At the HSE06 hybrid DFT level, rhombohedral Zn3Cd2Se5 (R3m) (in the unit cell of Mg2Zn3Se5) shows a calculated direct band gap of 1.878 eV.